Computed values

crystal, space group, system, theory, result
ordered AlP0.5As0.5, R3m, +3% uniaxial deformation along [0001], GFN1-xTB (tight binding), "energy relative to the unstrained cell 6.533 meV/atom; uniaxial stress, positive in tension 3.242 GPa"
SnCdCu2O4, C2/m, (001)-plane biaxial strain: +1.5%, DFT (PBE), lattice constant a 12.10 Å; lattice constant b 3.343 Å; lattice constant c 5.925 Å; density 5.980 g/cm³; mean distance to the nearest neighbour 1.959 Å; shortest distance from Cu to its first shell of neighbours 1.881 Å